DFT results

| Compound | Space group | Case | measured | Theory | Remark | Result |
|---|---|---|---|---|---|---|
| tetragonal MgZnSi<sub>2</sub>P<sub>4</sub> | I-4, no. 82 | - | - | DD-r²SCANH with spin-orbit coupling | - | energy by which the lowest direct gap exceeds the band gap with the DD-r2SCANH functional 0.00 eV |
| Zr5Si2As2 | Cmce | (100) surface | - | RPBE | - | RPBE adsorption energy of N -0.92 eV |
| orthorhombic GeS | Pnma | - | formation enthalpy = -69 kJ/mol (298 K) | optB86b-vdW | - | enthalpy of formation -0.34 eV/atom |
| triclinic LiCa<sub>7</sub>Zr<sub>8</sub>(BO<sub>3</sub>)<sub>16</sub> (10-14) | P1, no. 1 | - | - | DFT (r2SCAN) | - | surface energy γ 0.84 J/m2 |
| Cr3Si-type triniobium aluminide (210) | - | - | - | DFT (r2SCAN) | - | surface energy γ 2.17 J/m2 |
| monoclinic Sc<sub>20</sub>Ti<sub>20</sub>BN<sub>30</sub> | Cm, no. 8 | no spin | - | DFT (r2SCAN) | - | calculated density 4.51 g/cm3; cohesive energy 6.36 eV/atom; electronic DOS g(E<sub>F</sub>) 0.384 per eV per atom |
| tetragonal Ag<sub>2</sub>BeSiSe<sub>4</sub> (110) | I-4, no. 82 | - | - | DFT (r2SCAN) | - | surface energy γ 0.53 J/m2 |
| WNiP2 | P63/mmc | (10-14) surface | - | the study of a molecule's splitting in DFT (r²SCAN, on a path from the gas that only a learned potential relaxed) | on (10−14) | H<sub>2</sub>S dissociation barrier starting from the gas-phase molecule at the r2SCAN level 0.00 eV |
| V4O7 | P-1 | - | - | r²SCAN+U | - | shear modulus 92 GPa; tensile modulus 243 GPa |
| orthorhombic Ho<sub>2</sub>Ni<sub>2</sub>Pb | Cmmm, no. 65 | - | - | DFT (r2SCAN) | - | B<sub>0</sub> 85 GPa |
| CdAl4As3PSe | R3m | - | - | DFT (r2SCAN) | - | shear modulus 38 GPa; tensile modulus 97 GPa |
| nordenskiöldine (CaSn(BO<sub>3</sub>)<sub>2</sub>) | - | - | density = 4.2 g/cm³ (nordenskioldine, dolomite type, measured specific gravity) | r²SCAN+U | - | calculated density 4.17 g/cm3; energy relative to competing phases -16 meV per atom |
| karrooite (MgTi2O5) | Cmcm | La on Mg's site | - | the study of a defect in HSE06 (with r²SCAN's lattice and size correction) | - | HSE06 donor charge transition level below the conduction band minimum 0.38 eV; HSE06 energy separation between the deepest defect level and the nearest band edge 0.98 eV |
| monoclinic BaCaSb<sub>4</sub> | Pm, no. 6 | - | - | r²SCAN+rVV10 | - | net magnetic moment μ 0.00 μB/atom |
| orthorhombic Tb<sub>5</sub>Sb<sub>4</sub>Te | Immm, no. 71 | - | - | DFT (r2SCAN) | - | enthalpy of formation -1.48 eV/atom |
| trigonal HgBiSb | P3m1, no. 156 | - | - | r²SCAN+rVV10 | - | B<sub>0</sub> 29 GPa |
| orthorhombic Cu<sub>2</sub>ZnSiSe<sub>2</sub>S<sub>2</sub> (010) | Pmn2<sub>1</sub>, no. 31 | - | - | DFT (r2SCAN) | - | surface energy γ 0.21 J/m2 |
| orthorhombic RbTl<sub>3</sub>O<sub>5</sub> | Pnma, no. 62 | - | - | DFT (r2SCAN) | - | calculated density 8.52 g/cm3; energy relative to competing phases -5 meV per atom; cohesive energy 3.29 eV/atom |
| hexagonal Hf<sub>3</sub>GaC<sub>2</sub> | P6<sub>3</sub>/mmc, no. 194 | - | - | DFT (PBEsol) | - | shear modulus 127 GPa; tensile modulus 305 GPa |
| GaSi3C3N | Pm | (010) surface | - | DFT (r2SCAN) | may be polar | surface energy γ 2.82 J/m2 |
| CaTm2Ge4O12 | P4/nbm | - | - | hybrid DFT (HSE06) | 4f levels left out | theoretical energy gap 5.20 eV |
| triclinic Hf<sub>15</sub>WO<sub>32</sub> | P1, no. 1 | - | - | DFT (r2SCAN) | the magnetic order is undecided | net magnetic moment μ 0.04 μB/atom |
| monoclinic lead zinc niobate (Pb<sub>3</sub>ZnNb<sub>2</sub>O<sub>9</sub>) | Cm, no. 8 | (13-1) facet | - | DFT (r2SCAN) | - | surface energy γ 0.96 J/m2 |
| orthorhombic lead titanate (PbTiO<sub>3</sub>) | Pbam, no. 55 | - | PbTiO3 (P4mm): electronic permittivity = 6.25 | hybrid DFT (HSE06) | - | clamped-ion dielectric permittivity ε(∞) 6.55; lowest Γ-point optical vibrational wavenumber -149 cm^-1; maximum phonon frequency ω<sub>max</sub> at Γ (with NAC) 785 cm^-1 |